Computed values

[DFT-r2SCAN] interstitial H near the interface of non-crystalline Al2O3 on β-Ga2O3(-201), 5.0 Å into the β-Ga2O3 from interface 2, bonded to 1 O at charge +1, bonded to 2 Ga at charge -1 (remark: one site in one model; one charge is only metastable; the same calculation in HSE06 missed its lab check): (+1/-1) charge transition level above the VBM of β-Ga2O3 = 3.34 eV
[DFT-HSE06] an O vacancy near the interface of amorphous SiO2 on β-Ga2O3(-201), 2.9 Å into the β-Ga2O3 from interface 1, at a site bonded to 4 Ga (remark: one site in one model; not converged with the cell's size; this method missed its lab check): (+2/0) charge transition level above the VBM of β-Ga2O3 = 3.00 eV, transition level below conduction band of β-Ga2O3 (+2/0) = 1.19 eV, (+2/0) charge transition level above the VBM of amorphous SiO2 = 3.84 eV, (+2/0) charge transition level below the CBM of amorphous SiO2 = 3.63 eV, (0/-2) charge transition level above the VBM of β-Ga2O3 = 3.72 eV, transition level below conduction band of β-Ga2O3 (0/-2) = 0.47 eV